Computed values

compound & system & method & remark & log10 of the equilibrium fractional coverage of the molecular (non-dissociated) precursor state at 250 °C, ignoring its reactions \\
\hline
bare Ru(0001) surface & bis(ethylcyclopentadienyl)ruthenium adsorbed on a full inhibitor layer of methanesulfonic acid (bound by MeSO3H → CH3SO3* + ½ H2; 5.7 per nm²), less one molecule per cell,, 1.57 nm² cell, gas at 10 Pa & transition-state theory on rev-vdW-DF2//r2SCAN+rVV10 & not checked against measurements; with estimated vibrations & -8.3 \\
a-Si3N4 with 4.3 NH2/nm² and 4.3 NH/nm² & Mo(CO)6 adsorbed on a full inhibitor layer of butyltrihydroxysilane (bound by Si(nBu)(OH)3 + NH2* → SiC4H11O3* + NH3; 3.4 per nm²), 1.16 nm² cell, gas at 10 Pa & transition-state theory on optB88-vdW//r2SCAN+rVV10 & not checked against measurements; one patch of a glass that a learned potential made; the slab has a lower form; with estimated vibrations & -6.7 \\
amorphous SiO2 with 4.1 OH/nm² & bis(ethylcyclopentadienyl)ruthenium adsorbed on a full inhibitor layer of hexamethyldisilazane (bound by SiMe3(NHSiMe3) + H* → SiC3H9* + SiC3H11N; 2.8 per nm²), less one molecule per cell,, 1.45 nm² cell, gas at 10 Pa & transition-state theory on optB88-vdW//r2SCAN+rVV10 & not checked against measurements; one patch of a glass that a learned potential made; the slab has a lower form; with estimated vibrations & -5.6 \\
bare W(110) surface & HfCl4 adsorbed on a full inhibitor layer of N,N-dimethylaniline (bound by PhNMe2 → C8H10N* + ½ H2; 2.0 per nm²), less one molecule per cell,, 1.48 nm² cell, gas at 10 Pa & transition-state theory on optB88-vdW//r2SCAN+rVV10 & not checked against measurements; with estimated vibrations & 0.0 \\
bare amorphous Al2O3 surface & MoF6 adsorbed, 1.11 nm² cell, gas at 10 Pa & transition-state theory on optB88-vdW//r2SCAN+rVV10 & not checked against measurements; one patch of a glass that a learned potential made; the adsorbed molecule has a nearly broken bond & 0.0 \\